Simulation summary

cubic diamond (carbon), complex formed by interstitial H and a S substitutional (H_i–S_C), charge 0, spin 1/2, about Cs symmetry, nucleus: C with 4 C at 1.53 to 1.56 Å, 3.06 Å from the atom with the most spin, mean of 2 alike
functional: DD-PBE0 on HSE06 geometries
¹³C Fermi contact term a: 37.9 MHz
¹³C anisotropic hyperfine parameter b (A∥ = a + 2b): 0.76 MHz
∫(ρ↑ − ρ↓) dV over the atom's Voronoi cell: 0.009 electrons

3C-carborundum, Si-site Cu (Cu_Si), 3C polytype, charge -1, spin 1, about C3v symmetry, nucleus: C with 4 Si at 1.88 to 1.90 Å, 4.77 Å from the atom with the most spin, mean of 6 alike
functional: r²SCAN on HSE06 geometries
remark: in a test radical the isotropic part was over 25% off the all-electron value
¹³C Fermi contact term a: 7.77 MHz
¹³C anisotropic hyperfine parameter b (A∥ = a + 2b): 1.80 MHz